crystal, case, functional, remark, electric quadrupole interaction constant C_Q(⁶⁷Zn) [MHz]
a-InGaZnO₄ at a low density of 4.75 g/cm³, "Zn atom (bonded to 4 O at 1.93 to 2.05 Å), defect-free, melt-quenched sample 1", LAK on r2SCAN geometries, such values missed their lab check; a learned potential made the glass, -16.1